{"formula": "tetragonal AgNi2Sc2", "sg": "P4/mbm", "xc": "r2SCAN", "volume [Å³/atom]": 16.2}
{"formula": "Ba3SiO3(PO4)(OH)", "sg": "C2", "xc": "r2SCAN shifted to the HSE06 gap", "refractive index at 589 nm nearly parallel to a*": 1.74, "index of refraction at 589 nm for light polarized 3° from the c-axis": 1.76, "refractive index at 589 nm for light polarized along b": 1.77}
{"formula": "orthorhombic Al5Au5La2", "sg": "Pmmm", "xc": "r2SCAN", "colour parameter L*": 82, "CIE 1976 a* coordinate": -1, "b* coordinate in CIELAB colour space": 5, "colour coordinate C* (CIELAB)": 5}
{"formula": "rhombohedral TiGeO3", "sg": "R-3", "xc": "r2SCAN+U+rVV10", "energy above the hull (EAH) [meV/atom]": 119, "density ρ [g/cc]": 4.05}